First-principles data

NiPdAl2 in P4/mmm, no. 123
functional: r2SCAN meta-GGA
imaginary part of the interband dielectric function at 3 eV: 13
imaginary part of the interband dielectric function at 5 eV: 7.3

BaSrGa2Si2 in P-3m1, no. 164
functional: r2SCAN meta-GGA
imaginary part of the interband dielectric function at 3 eV: 11
imaginary part of the interband dielectric function at 5 eV: 6.9

UCo in I2_13, no. 199
functional: r2SCAN meta-GGA
imaginary part of the interband dielectric function at 3 eV: 29
imaginary part of the interband dielectric function at 5 eV: 13

ordered Hf0.5Ti0.5Pd2 in C2/m, no. 12
functional: r2SCAN meta-GGA
imaginary part of the interband dielectric function at 3 eV: 20
imaginary part of the interband dielectric function at 5 eV: 11

SrPd2Sb2 in P4/nmm
functional: r2SCAN meta-GGA
imaginary part of the interband dielectric function at 0.5 eV: 95
imaginary part of the interband dielectric function at 0.75 eV: 43
imaginary part of the interband dielectric function at 1 eV: 30
imaginary part of the interband dielectric function at 1.25 eV: 20
imaginary part of the interband dielectric function at 1.5 eV: 13
imaginary part of the interband dielectric function at 2 eV: 7.2

Ag2Zn4Al3 in P3m1
functional: r2SCAN meta-GGA
imaginary part of the interband dielectric function at 0.5 eV: 202
imaginary part of the interband dielectric function at 0.75 eV: 177
imaginary part of the interband dielectric function at 1 eV: 112
imaginary part of the interband dielectric function at 1.25 eV: 53
imaginary part of the interband dielectric function at 1.5 eV: 37
imaginary part of the interband dielectric function at 2 eV: 18

Y2BiTeO8 in Cmmm
functional: r2SCAN meta-GGA
imaginary part of the interband dielectric function at 0.5 eV: 0.00
imaginary part of the interband dielectric function at 0.75 eV: 0.00
imaginary part of the interband dielectric function at 1 eV: 0.01
imaginary part of the interband dielectric function at 1.25 eV: 0.14
imaginary part of the interband dielectric function at 1.5 eV: 0.41
imaginary part of the interband dielectric function at 2 eV: 0.70

Mg2Ni5Si4 in Fmmm, no. 69
functional: r2SCAN meta-GGA
imaginary part of the interband dielectric function at 3 eV: 10
imaginary part of the interband dielectric function at 5 eV: 9.4

CaMg2Au2In2 in R-3m, no. 166
functional: r2SCAN meta-GGA
imaginary part of the interband dielectric function at 3 eV: 12
imaginary part of the interband dielectric function at 5 eV: 5.0

Li2Ti2RhIrGa2 in P-4m2
functional: r2SCAN meta-GGA
imaginary part of the interband dielectric function at 0.5 eV: 16
imaginary part of the interband dielectric function at 0.75 eV: 9.4
imaginary part of the interband dielectric function at 1 eV: 5.9
imaginary part of the interband dielectric function at 1.25 eV: 3.3
imaginary part of the interband dielectric function at 1.5 eV: 8.1
imaginary part of the interband dielectric function at 2 eV: 30

ordered CoGa0.25Al0.75 in Pmmm, no. 47
functional: r2SCAN meta-GGA
imaginary part of the interband dielectric function at 3 eV: 10
imaginary part of the interband dielectric function at 5 eV: 8.6

LiMg3Zn in Cmcm, no. 63
functional: r2SCAN meta-GGA
imaginary part of the interband dielectric function at 0.5 eV: 54
imaginary part of the interband dielectric function at 0.75 eV: 30
imaginary part of the interband dielectric function at 1 eV: 29
imaginary part of the interband dielectric function at 1.25 eV: 34
imaginary part of the interband dielectric function at 1.5 eV: 47
imaginary part of the interband dielectric function at 2 eV: 33

Y5CuGa4 in P4/mmm
functional: r2SCAN meta-GGA
imaginary part of the interband dielectric function at 0.5 eV: 29
imaginary part of the interband dielectric function at 0.75 eV: 25
imaginary part of the interband dielectric function at 1 eV: 28
imaginary part of the interband dielectric function at 1.25 eV: 39
imaginary part of the interband dielectric function at 1.5 eV: 33
imaginary part of the interband dielectric function at 2 eV: 25

Sr6Sn2Si in P-62m
functional: r2SCAN meta-GGA
imaginary part of the interband dielectric function at 3 eV: 8.7
imaginary part of the interband dielectric function at 5 eV: 4.8

Sc5MgAl6 in Immm, no. 71
functional: r2SCAN meta-GGA
imaginary part of the interband dielectric function at 3 eV: 15
imaginary part of the interband dielectric function at 5 eV: 8.3

Cu3Ag in C2/m
functional: r2SCAN meta-GGA
imaginary part of the interband dielectric function at 0.5 eV: 27
imaginary part of the interband dielectric function at 0.75 eV: 6.6
imaginary part of the interband dielectric function at 1 eV: 2.5
imaginary part of the interband dielectric function at 1.25 eV: 1.2
imaginary part of the interband dielectric function at 1.5 eV: 0.74
imaginary part of the interband dielectric function at 2 eV: 5.6

PdGaSb in F-43m, no. 216
functional: r2SCAN meta-GGA
imaginary part of the interband dielectric function at 0.5 eV: 45
imaginary part of the interband dielectric function at 0.75 eV: 30
imaginary part of the interband dielectric function at 1 eV: 17
imaginary part of the interband dielectric function at 1.25 eV: 15
imaginary part of the interband dielectric function at 1.5 eV: 12
imaginary part of the interband dielectric function at 2 eV: 24

Y4SnTeSe2 in P2/m, no. 10
functional: r²SCAN+rVV10
imaginary part of the interband dielectric function at 0.5 eV: 17
imaginary part of the interband dielectric function at 0.75 eV: 17
imaginary part of the interband dielectric function at 1 eV: 8.2
imaginary part of the interband dielectric function at 1.25 eV: 7.5
imaginary part of the interband dielectric function at 1.5 eV: 6.9
imaginary part of the interband dielectric function at 2 eV: 8.0

Sc8CSe4S3 in R-3m
functional: r2SCAN meta-GGA
imaginary part of the interband dielectric function at 3 eV: 4.6
imaginary part of the interband dielectric function at 5 eV: 8.5

Nb4GeB in P4/mcc
functional: r2SCAN meta-GGA
imaginary part of the interband dielectric function at 0.5 eV: 53
imaginary part of the interband dielectric function at 0.75 eV: 48
imaginary part of the interband dielectric function at 1 eV: 41
imaginary part of the interband dielectric function at 1.25 eV: 37
imaginary part of the interband dielectric function at 1.5 eV: 34
imaginary part of the interband dielectric function at 2 eV: 29

CaRh4P2 in P4_2/mnm, no. 136
functional: r2SCAN meta-GGA
imaginary part of the interband dielectric function at 0.5 eV: 58
imaginary part of the interband dielectric function at 0.75 eV: 41
imaginary part of the interband dielectric function at 1 eV: 34
imaginary part of the interband dielectric function at 1.25 eV: 29
imaginary part of the interband dielectric function at 1.5 eV: 31
imaginary part of the interband dielectric function at 2 eV: 30

La2RhSi3 in Fmmm, no. 69
functional: r2SCAN meta-GGA
imaginary part of the interband dielectric function at 0.5 eV: 49
imaginary part of the interband dielectric function at 0.75 eV: 35
imaginary part of the interband dielectric function at 1 eV: 23
imaginary part of the interband dielectric function at 1.25 eV: 17
imaginary part of the interband dielectric function at 1.5 eV: 17
imaginary part of the interband dielectric function at 2 eV: 19

Ca3Ga2Sn4 in C2/m
functional: r2SCAN meta-GGA
imaginary part of the interband dielectric function at 3 eV: 17
imaginary part of the interband dielectric function at 5 eV: 5.5

CaPdPb in P-62m, no. 189
functional: r2SCAN meta-GGA
imaginary part of the interband dielectric function at 0.5 eV: 27
imaginary part of the interband dielectric function at 0.75 eV: 30
imaginary part of the interband dielectric function at 1 eV: 43
imaginary part of the interband dielectric function at 1.25 eV: 31
imaginary part of the interband dielectric function at 1.5 eV: 20
imaginary part of the interband dielectric function at 2 eV: 26